{"formula": "bixbyite indium oxide", "sg": "Ia-3, #206", "case": "S atom occupying an O lattice site, energetically preferred configuration in each charge state", "xc": "DD-r²SCAN", "remark": "not checked against measurements", "lowest principal value of the force dipole tensor at defect charge q = +2, Fermi level at the top of the valence band (positive when it dilates the crystal) [eV]": 10.8, "P2 (principal elastic dipole components ordered P1 ≤ P2 ≤ P3, positive = expansive), q = +2, EF = E_VBM [eV]": 15.7, "largest principal value of the elastic dipole tensor in charge state +2 with the Fermi level at the VBM (positive for lattice expansion) [eV]": 25.0}
{"formula": "amorphous oxide with a metal composition of In:Ga:Zn = 1:3:6", "case": "In atom (bonded to 5 O at 2.06 to 2.19 Å), pristine, quenched model 4", "xc": "HSE06 on r²SCAN geometries", "remark": "such values missed their lab check, which had only other elements; a learned potential made the glass", "C_Q(¹¹⁵In) [MHz]": 213}
{"formula": "reaction MoSF2(g) + e⁻ → MoF2⁺(g) + S(g) + 2e⁻", "xc": "B2GP-PLYP-D3(BJ)//ωB97X-D3(BJ)", "remark": "not checked against measurements; spin-contaminated", "thermochemical reaction threshold ΔE(0 K) [eV]": 13.43}
{"formula": "Zr-doped SrTiO3 perovskite (1 Zr replacing Ti per 4 f.u.)", "case": "(001) layer lattice-matched to SrRuO3 by in-plane strain, P4 symmetry", "xc": "DD-PBE0 on r²SCAN+rVV10 geometries", "remark": "not checked against measurements; functionals give different space groups; for one orientation of the dopants", "theoretical energy gap [eV]": 3.7}
{"formula": "hydroxylated α-Al2O3(0001) termination with 15.3 μ-OH/nm²", "case": "O atom (in a molecule with no bond to the surface; bonded to H and C; accepting an H bond from O, donating an H bond to O) of intact adsorbed hexafluoroacetylacetone (enol), at a coverage of 0.73/nm²", "xc": "r²SCAN ΔSCF on r²SCAN+rVV10 geometries", "remark": "its lab check passed, but had no case like this; at best metastable, as a reacted form is lower; less sure, as electrons probably drifted into a level that the hole pulls down", "O 1s core-electron binding energy (CEBE) from the adsorbate-free substrate's vacuum level on a scale anchored to one measured line [eV]": 539.23, "EB(O 1s) − EB(substrate O 1s) [eV]": 4.99, "final-state contribution to the O 1s core-level shift relative to the substrate peak [eV]": 0.37}
{"formula": "C2H5 adlayer on the Al-terminated Al3Ti (110) facet", "case": "surface cell area 1.4 nm²", "xc": "rev-vdW-DF2", "Φ at 5.0 adsorbates per nm² [eV]": 4.43, "Φ at 5.7 adsorbates per nm² [eV]": 4.45, "Φ at 6.4 adsorbates per nm² [eV]": 4.30}
{"formula": "HfO2/GaN(0001)", "case": "O atom (bonded to 1 Ga at 1.91 Å and 2 Hf at 2.08 to 2.19 Å; 1.0 Å into the amorphous HfO2 from the interface at the Ga face (0001) of GaN) in a stack", "xc": "HSE06 ΔSCF", "remark": "atoms' shifts narrowly missed their lab check; one small model of the interface", "O 1s core-level shift with respect to the mean binding energy in the a-HfO2 interior [eV]": 0.26}
{"formula": "Al5Mo", "sg": "R-3c, #167", "case": "(0001) single crystal, transport along [11-20], fully diffuse surface scattering (p = 0)", "xc": "r²SCAN + a Boltzmann size-effect model", "remark": "not checked against measurements; its bulk resistivity comes from a calculation that missed its lab check", "ρ(295 K) of a square wire, w = h = 5 nm [micro-ohm cm]": 69.3, "ρ(295 K) of a square wire, w = h = 10 nm [micro-ohm cm]": 44.8, "ρ(295 K) of a square wire, w = h = 20 nm [micro-ohm cm]": 32.3}
{"formula": "clean Ru(0001)", "case": "Cl atom (bonded to 3 Ru of the surface; one of 2 alike) of the adsorbed product of the step SiH2Cl* → SiH2* + Cl* (earlier: SiH2Cl2 dissociates at its bond to Cl), at a coverage of 0.99/nm²", "xc": "PBEsol ΔSCF on r²SCAN+rVV10 geometries", "remark": "its lab check passed, but had no case like this; two H had left the Si atom beforehand, which the equation doesn't show; the product may have lower forms", "Cl 2p3/2 core-electron binding energy (CEBE) from EF on a scale anchored to one measured line [eV]": 198.88}
{"formula": "neutral He atom interacting with a neutral Si atom in vacuum", "case": "energetically lowest electronic state obtained", "xc": "scalar-relativistic r²SCAN", "highest occupied orbital eigenvalue εH at 1.2 Å [eV]": -5.18, "highest occupied orbital eigenvalue εH at 1.3 Å [eV]": -5.08, "highest occupied orbital eigenvalue εH at 1.4 Å [eV]": -5.00, "highest occupied orbital eigenvalue εH at 1.5 Å [eV]": -4.93, "highest occupied orbital eigenvalue εH at 1.6 Å [eV]": -4.88, "highest occupied orbital eigenvalue εH at 1.8 Å [eV]": -4.83}
{"formula": "H-terminated Ge(100)-(2×1) (one H per dimer atom)", "case": "band of the torsion of CH3 bonded to N (mixed with the skeletal bend at Hf bonded to Ge and three N; 3 modes per cell) at the reacting site after the step Ge-H* + Hf(NMe2)4 → Ge-Hf(NMe2)3* + HNMe2, cell area 1.3 nm²", "xc": "rev-vdW-DF2", "remark": "not checked against measurements; the product may have lower forms", "IR intensity per cell with the field normal to the surface [km/mol]": 12}
{"formula": "AlN with 16.7% cation-site Gd doping in the layered-hexagonal (h-BN-type) phase, layers held planar", "case": "in-plane lattice fixed to that of wurtzite (0001) at +3% biaxial strain, one Al40Gd8N48 special quasirandom structure", "xc": "r²SCAN+rVV10", "effective number of nearest neighbors of Al": 3.8, "d_mean(Al), bond length [Å]": 1.902, "effective number of nearest neighbors of Gd": 4.6, "d_mean(Gd), bond length [Å]": 2.229, "effective number of nearest neighbors of N": 3.5, "d_mean(N), bond length [Å]": 1.918}
{"formula": "isolated Bi⁰–Bi⁰ atom pair", "case": "spin treatment: unrestricted, state: lowest found", "xc": "scalar-relativistic r²SCAN", "twice the total spin projection (2S_z) at 0.45 Å": 0.00, "twice the total spin projection (2S_z) at 0.5 Å": 4, "twice the total spin projection (2S_z) at 0.6 Å": 0.00, "twice the total spin projection (2S_z) at 0.8 Å": 4, "twice the total spin projection (2S_z) at 1 Å": 0.00, "twice the total spin projection (2S_z) at 1.1 Å": 0.00}
{"formula": "YHg", "sg": "Pm-3m, #221", "case": "r2SCAN-optimized geometry", "xc": "LAK + Boltzmann transport with a constant mean free path", "remark": "not checked against measurements", "transverse orbital magnetoresistance Δρ/ρ at Bλ = 100 T nm (averaged over three axes) [%]": 1.1, "transverse orbital magnetoresistance Δρ/ρ at Bλ = 1000 T nm (averaged over three axes) [%]": 24, "three-axis-averaged longitudinal orbital magnetoresistance at Bλ = 100 T·nm [%]": 0.20, "three-axis-averaged longitudinal orbital magnetoresistance at Bλ = 1000 T·nm [%]": 4.3}
{"formula": "F–P bond scission of PF* to F* + P* over Rh(211)", "xc": "RPBE//rev-vdW-DF2", "reaction barrier measured from the adsorbed reactant [eV]": 0.99}
{"formula": "diamond cubic Si", "sg": "Fd-3m", "case": "N on Si's site next to Zn on Si's site, charge 0, spin 1/2, about Cs symmetry, nucleus: Si with 3 Si at 2.33 to 2.36 Å and 1 Zn at 2.39 Å, 3.87 Å from the atom with the most spin", "xc": "r²SCAN on HSE06 geometries", "N↑ − N↓ in the atom's Voronoi cell [electrons]": 0.005}
{"formula": "bare W(110)", "case": "reaction [C4H7O]* + Hf(NEtMe)4 → NEtMe* + [C4H7O]Hf(NEtMe)3* (Hf(NEtMe)4 = tetrakis(ethylmethylamido)hafnium) at a full inhibitor layer of butanal (bound by butanal → C4H7O* + ½ H2; 4.0 per nm²), less one molecule per cell,, 1.48 nm² cell", "xc": "rev-vdW-DF2//r²SCAN+rVV10", "remark": "not checked against measurements; from a constrained structure, not a true saddle", "TS energy relative to separated reactants [eV]": 1.57, "activation energy from the adsorbed state [eV]": 2.50}
{"formula": "InGaZnO4", "sg": "P2/m", "case": "Hf on Ga's site, with its cations ordered, in its lowest form at each charge", "xc": "DD-r²SCAN", "remark": "not checked against measurements", "relaxation volume ΔV_rel of the +1 charge state, Fermi energy at the valence band edge [Å3]": 11.0, "relaxation volume of the defect with charge +1, electron chemical potential at the CBM [Å3]": 14.7, "rate of change of the formation energy with equibiaxial tensile strain in (001), charge +1, Fermi level at the top of the valence band [meV/%]": 31, "rate of change of formation energy with axial tensile strain, stress applied along [100] only, charge +1, electron chemical potential at the valence band maximum [meV/%]": 11}
{"formula": "t-ZrO2 (101) slab in vacuum (P42/nmc, 5 cation layers)", "case": "indexed to lattice parameters 3.6, 3.6 and 5.2 Å, both faces N-substituted, each with 1 × (2 N for 3 O) per 45 Å² cell", "xc": "LDA on r²SCAN+rVV10 geometries", "remark": "not checked against measurements; it may have no barrier to the lower form; only metastable", "γ_surf (mean of both faces, relative to the crystal and free NH3 and H2O at 0 K) [J m⁻²]": 3.1, "relative energy (references: monoclinic P21/c bulk, free NH3 and free H2O, 0 K) [meV per cation]": 948.0, "reaction energy ΔE of the bare slab with NH3, giving off H2O, per 3 O removed and 2 N incorporated (ΔE < 0 favourable) [eV]": 4.928, "abs(E_vac(top face) − E_vac(bottom face)) [eV]": 0.32}
{"formula": "interstitial O near the interface of amorphous HfO2 on amorphous In3GaZn2O8", "case": "1.8 Å into the amorphous In3GaZn2O8 from interface 1, bonded to 1 Hf + 1 O at charge +2, bonded to 1 Hf + 2 Zn at charge -2, Fermi level at the VBM of amorphous In3GaZn2O8, against O2 molecules", "xc": "HISS", "remark": "one site in one model; its depth differs with its charge; not checked against measurements", "formation energy for a defect charge of +2 [eV]": -1.09, "formation energy for a defect charge of +1 [eV]": -0.22, "formation energy for a defect charge of -1 [eV]": 3.20, "formation energy for a defect charge of -2 [eV]": 4.94}
{"formula": "SiC (silicon carbide)", "sg": "P6_3mc, #186", "case": "Pb substituting for Si at the (0001) triple Shockley-type stacking fault, (5,3) in Zhdanov notation,, 4H, Zhdanov sequence towards the Si face, q = 0", "xc": "PBEsol on rescaled r²SCAN geometries (VASP)", "remark": "not checked against measurements", "ΔE_seg = E(site nearest fault plane) − E(bulk hexagonal site) [eV]": 0.044, "segregation energy at the most stable site near the fault (relative to the bulk hexagonal site, negative if bound) [eV]": -0.008}
{"formula": "reaction acac* + HI* → Hacac* + I* on Ir(111)", "case": "Hacac: acetylacetone (enol), acac: acetylacetonate", "xc": "r²SCAN+rVV10//rev-vdW-DF2", "remark": "not checked against measurements", "reaction energy relative to isolated adsorbed species, without coadsorbate interactions [eV]": -1.89}
{"formula": "gas-phase dissociative electron attachment e⁻ + Sn(allyl) → Sn⁻ + allyl", "xc": "B2GP-PLYP-D3(BJ)//ωB97X-D3(BJ)", "remark": "not checked against measurements", "thermochemical reaction threshold ΔE(0 K) [eV]": 0.98}
{"formula": "neutral F atom interacting with a neutral Ar atom in vacuum", "case": "spin treatment: unrestricted, state: lowest found", "xc": "scalar-relativistic LDA", "remark": "unlike r2SCAN's", "twice the total spin projection (2S_z) at 0.1 Å": 3}
{"formula": "Re_W–H_ad defect pair in a free-standing trigonal-prismatic (2H) WSe2 monolayer", "xc": "HSE06", "favored charge state with the Fermi energy at the gap centre [e]": 0.00, "highest thermodynamically stable charge state [e]": 1, "lowest accessible stable charge state q [e]": 0.00}
{"formula": "neutral Te atom interacting with a neutral Au atom in vacuum", "case": "lowest state identified, atoms colliding head-on, vs. initial relative kinetic energy", "xc": "scalar-relativistic Hartree-Fock", "remark": "not checked against measurements", "distance of closest approach at 1 eV [Å]": 2.113, "distance of closest approach at 3 eV [Å]": 1.993, "distance of closest approach at 10 eV [Å]": 1.787, "distance of closest approach at 30 eV [Å]": 1.556, "distance of closest approach at 100 eV [Å]": 1.284, "distance of closest approach at 300 eV [Å]": 1.033}
{"formula": "clean Mo(110)", "case": "C atom (bonded to H, 2 C and Zr; one of 5 alike) of intact adsorbed ZrCp(NMe2)3, at a coverage of 0.89/nm²", "xc": "RPBE ΔSCF on r²SCAN+rVV10 geometries", "remark": "not checked against measurements; the hole is probably overscreened in this small cell; a charge-transfer final state, so the main line may lie higher", "core-level C 1s binding-energy shift (relative to C bonded to H, 2 C and Zr in gaseous ZrCp(NMe2)3, after adding the adsorbate-free surface's work function) [eV]": -0.22}
{"formula": "HfZrO4", "sg": "Pc", "case": "S on O's site, polar orthorhombic phase, Hf and Zr in alternate (001) planes, charge +2, on the O site with 2 Hf at 2.04 to 2.13 Å and 1 Zr at 2.17 Å, atom: S with 1 O at 1.70 Å, 2 Hf at 2.40 to 2.45 Å and 2 Zr at 2.55 to 3.07 Å, part of the defect", "xc": "r²SCAN ΔSCF", "remark": "such values missed their lab check, which had only other elements", "S 2p core-level shift with respect to S_O in the 0 charge state [eV]": 3.14, "S 2p BE shift due to initial-state effects, relative to the S-on-O defect at q = 0 [eV]": 2.97, "final-state component of the S 2p CLS (vs. S_O with q = 0) [eV]": 0.17}
{"formula": "single Li atom on freestanding 1H-MoS2 monolayer with two adjacent S column vacancies (four S atoms missing)", "case": "at the highest point of the minimum-energy path through the sheet", "xc": "r²SCAN+rVV10", "out-of-plane distance from the center plane of the sheet [Å]": 0.00, "Bader charge of Li [e]": 0.84, "Hirshfeld spin population of Li, N↑ − N↓ [μ_B]": 0.04, "spin moment of the whole cell (N↑ − N↓) [μ_B]": 1, "shortest Li-Mo distance [Å]": 2.26, "ΔE_def(sheet) [eV]": 1.33}
{"formula": "wurtzite GaN doped with 16.7% Lu on the cation sites", "case": "σ = 0, monodomain, single SQS configuration, Ga40Lu8N48", "xc": "HSE06", "remark": "the same calculation in r2SCAN+rVV10 missed its lab check", "piezoelectric tensor component d33 [pm/V]": 6.4, "piezoelectric tensor component d31 [pm/V]": -2.8, "piezoelectric tensor component d15 [pm/V]": -3.4, "clamped-film piezoelectric coefficient d33,f along c [pm/V]": 4.24}
{"formula": "isolated slab with 4 metal-atom layers built from bulk ferroelectric Pca21 HfO2 in the (111) orientation", "case": "polar c axis, OH⁻ groups added to the positive face and H⁺ ions to the negative face, 1 of each per 45 Å² surface cell", "xc": "one-shot HSE06 on r²SCAN+rVV10 orbitals and geometries", "remark": "this method missed its lab check; sensitive to the arrangement of H; the k-mesh can miss a band edge", "ionisation energy I from bulk Ev at the surface with positive bound charge [eV]": 7.77, "IE from the bulk valence band edge (P⁻ face) [eV]": 7.35}
{"formula": "the gas-phase dissociative electron attachment e⁻ + MgCl(OH) → MgCl + OH⁻", "xc": "B2GP-PLYP-D3(BJ)//ωB97X-D3(BJ)", "remark": "not checked against measurements", "thermochemical reaction threshold ΔE(0 K) [eV]": 2.84}